DFT results

[PBEsol ΔSCF on r2SCAN+rVV10 geometries] hydroxylated wurtzite ZnO(0001), with 5.6 bridging OH per nm², surface Zn atom (bonded to 4 O, and to F of the adsorbate; 1.0 Å below the adsorbate-free surface's top heavy atom) beside reacted NF3 (split into NO (with O from the slab, on O) and 3 × F (on Zn)), coverage 0.92 per nm² (remark: its lab check passed, but had no case like this; the slab has an unscreened polarization field; the slab's own field lowers the top's lines by roughly 0.2 eV against the substrate's; its calibration, in a metal, may not carry over; other products may be lower): Zn 2p3/2 core-level binding energy (CLBE, from the surface's pre-adsorption vacuum level, aligned to one measured peak) = 1024.02 eV
[r2SCAN+rVV10] hydroxylated m-HfO2(-111) (2.3 terminal OH and 2.3 μ-OH per nm²), band of the Mo-O stretch of O bonded to Mo (the lower in wavenumber of 2 such; one mode per cell) at the reacting site after the step O-H* + MoOCl4 → O-MoOCl3* + HCl, simulation cell of 1.3 nm² (remark: such values missed their lab check in r2SCAN+rVV10; other bonds also changed, which the equation doesn't show; the product may have lower forms): vibrational frequency in the harmonic approximation = 928 1/cm, harmonic band position after H → D exchange = 936 1/cm